Calculated properties

cubic Cu in Fm-3m, randomly placed F atoms on Cu sites, 12.0 defects per 100 lattice sites
functional: PBEsol
remark: the lattice partly rebuilt itself on relaxing
root-mean-square displacement of the atoms from their lattice sites: 0.37 Å
largest principal strain against the perfect crystal at equal volume (in any cell, uncertain by up to 2 points): 2.2 %

cubic ScAl3 in Pm-3m, randomly placed Sb atoms on Al sites, 2.9 defects per 100 lattice sites, i.e. 4% of the Al sublattice
functional: PBEsol
root-mean-square displacement of the atoms from their lattice sites: 0.05 Å
largest principal strain against the perfect crystal at equal volume (in any cell, uncertain by up to 2 points): 0.2 %

Mo in Im-3m, randomly placed Mg atoms on Mo sites, 3.0 per 100 lattice sites
functional: PBEsol
root-mean-square displacement of the atoms from their lattice sites: 0.03 Å
largest principal strain against the perfect crystal at equal volume (in any cell, uncertain by up to 2 points): 0.1 %

tetragonal Al2Cu in I4/mcm, randomly placed Re atoms on Cu sites, 2.9 defects per 100 lattice sites, i.e. 9% of the Cu sublattice
functional: PBEsol
root-mean-square displacement of the atoms from their lattice sites: 0.05 Å
largest principal strain against the perfect crystal at equal volume (in any cell, uncertain by up to 2 points): 0.5 %

tetragonal TiAl3 in I4/mmm, randomly placed Cl atoms on Al sites, DO22 structure, 6.2 defects/100 lattice sites = 8% of Al positions
functional: PBEsol
root-mean-square displacement of the atoms from their lattice sites: 0.16 Å
largest principal strain against the perfect crystal at equal volume (in any cell, uncertain by up to 2 points): 1.2 %

Ta in Im-3m, randomly placed Mo atoms on Ta sites, 12.0 per 100 lattice sites
functional: PBEsol
root-mean-square displacement of the atoms from their lattice sites: 0.05 Å
largest principal strain against the perfect crystal at equal volume (in any cell, uncertain by up to 2 points): 0.3 %

cubic NiSi2 in Fm-3m, randomly placed Cu atoms on Si sites, 2.9 defects per 100 lattice sites, i.e. 4% of the Si sublattice
functional: PBEsol
root-mean-square displacement of the atoms from their lattice sites: 0.07 Å
largest principal strain against the perfect crystal at equal volume (in any cell, uncertain by up to 2 points): 0.4 %

cubic Ir in Fm-3m, randomly placed Sn atoms on Ir sites, 2.9 defects per 100 lattice sites
functional: PBEsol
root-mean-square displacement of the atoms from their lattice sites: 0.03 Å
largest principal strain against the perfect crystal at equal volume (in any cell, uncertain by up to 2 points): 0.1 %